First-principles data

formula	space group	system	method	remark	κL (300 K, boundary MFP 20 nm) [W/mK]	κL (300 K, boundary MFP 100 nm) [W/mK]	κL (300 K, boundary MFP 1000 nm) [W/mK]
MgO	Fm-3m	Ag on Mg's site, charge -1, no free-carrier scattering, 1e20 defects/cm³	HSE06 (partly with r²SCAN force constants) + T-matrix and Boltzmann transport	the same calculation in r2SCAN missed its lab check on dopants that give free carriers; the defect's scattering is probably a little low	16.8	25.8	33.2